Computed values

compound; space group; system; functional; remark; result
ZnInGaO4; R3m; Ta on the Zn site, ordered host, 1×10²⁰ defects per cm³ in charge state +3, excluding free-carrier scattering; r2SCAN + T-matrix and Boltzmann transport; "this method missed its lab check on dopants that give free carriers; the defect's scattering is probably a little low; the real, disordered material conducts heat much less well"; "mean phonon-defect scattering rate from the force-constant change alone (0.5 THz) 0.094 ns⁻¹; mean phonon-defect scattering rate from the force-constant change alone (1 THz) 1.8 ns⁻¹; mean phonon-defect scattering rate from the force-constant change alone (1.5 THz) 16 ns⁻¹; mean phonon-defect scattering rate from the force-constant change alone (2 THz) 190 ns⁻¹; mean phonon-defect scattering rate from the force-constant change alone (3 THz) 69 ns⁻¹; mean phonon-defect scattering rate from the force-constant change alone (4 THz) 88 ns⁻¹"
4H-SiC; P63mc; Al on C's site, 4H polytype, hexagonal (h) C site, charge +1, 2 unpaired electrons, no free-carrier scattering, 1e20 defects/cm³; HSE06 (partly with r2SCAN force constants) + T-matrix and Boltzmann transport; "the same calculation in r2SCAN missed its lab check on dopants that give free carriers; the defect's scattering is probably a little low; leaves out scattering by the defect's spin or reorientation; from a small supercell, whose images affect the defect strongly"; "mean phonon-defect scattering rate from the force-constant change alone (2 THz) 0.77 ns⁻¹; mean phonon-defect scattering rate from the force-constant change alone (3 THz) 4.5 ns⁻¹; mean phonon-defect scattering rate from the force-constant change alone (4 THz) 20 ns⁻¹; mean phonon-defect scattering rate from the force-constant change alone (6 THz) 280 ns⁻¹; mean phonon-defect scattering rate from the force-constant change alone (8 THz) 230 ns⁻¹; mean phonon-defect scattering rate from the force-constant change alone (12 THz) 130 ns⁻¹"
β-Ga2O3; C2/m; B on the Ga site, B shifted from the tet. Ga position on relaxation, uncharged, defect conc. 1E20 cm-3; HSE06 (partly with r2SCAN force constants) + T-matrix and Boltzmann transport; the same calculation in r2SCAN missed its lab check; "mean phonon-defect scattering rate from the force-constant change alone (1.5 THz) 1.7 ns⁻¹; mean phonon-defect scattering rate from the force-constant change alone (2 THz) 5.7 ns⁻¹; mean phonon-defect scattering rate from the force-constant change alone (3 THz) 32 ns⁻¹; mean phonon-defect scattering rate from the force-constant change alone (4 THz) 66 ns⁻¹; mean phonon-defect scattering rate from the force-constant change alone (6 THz) 78 ns⁻¹"
alpha-Al2O3; R-3c; C on Al's site, charge +1, C relaxed off the site, no free-carrier scattering, 1e20 defects/cm³; PBEsol (partly with r2SCAN force constants) + T-matrix and Boltzmann transport; "the same calculation in r2SCAN missed its lab check on dopants that give free carriers; the defect's scattering is probably a little low"; "mean phonon-defect scattering rate from the force-constant change alone (2 THz) 1.7 ns⁻¹; mean phonon-defect scattering rate from the force-constant change alone (3 THz) 8.8 ns⁻¹; mean phonon-defect scattering rate from the force-constant change alone (4 THz) 31 ns⁻¹; mean phonon-defect scattering rate from the force-constant change alone (6 THz) 220 ns⁻¹; mean phonon-defect scattering rate from the force-constant change alone (8 THz) 190 ns⁻¹; mean phonon-defect scattering rate from the force-constant change alone (12 THz) 220 ns⁻¹"